DFT results

crystal & symmetry & system & method & remark & surface formation energy [J/m^2] \\
\hline
hexagonal Nb₂CN(11-20) surface & P-6m2, no. 187 & 6.0 Å thick & PET-MAD-S 1.6 (machine-learned potential) & - & 3.1 \\
tetragonal Pd₂Au₂Al(001) surface & I4/mmm, no. 139 & 9.0 Å thick & r2SCAN+SOC & doubtful: it includes the strain energy of another functional's geometry & 1.1 \\
cubic KTlCl₂(110) surface & Fm-3m, no. 225 & 10.6 Å thick & LDA & doubtful: it includes the strain energy of another functional's geometry & 0.2 \\
orthorhombic CdHg₂STe₂(010) surface & Cmc2₁, no. 36 & 7.7 Å thick & HSE & - & 0.2 \\